Calculated properties

PBEsol predicts that a Ru-for-Co substitution (13-fold site) in intermetallic Fe4Co2PdNi (P4mm) (dopant: Ru, 25%) has a lattice parameter a of 2.546 Å, a c lattice constant of 14.11 Å, an average distance from the impurity site to the 13 nearest atoms of 2.586 Å and a ΔV_atom/V_atom of -0.772 %.
r²SCAN predicts that a Cd-for-Zr substitution in β-zirconium monosilicide (dopant: Cd, 12.5%) has a lattice parameter a of 3.818 Å, a b of 9.968 Å, a c lattice constant of 3.744 Å, an average distance from the impurity site to the 7 nearest atoms of 2.903 Å and a ΔV_atom/V_atom of 1.075 %.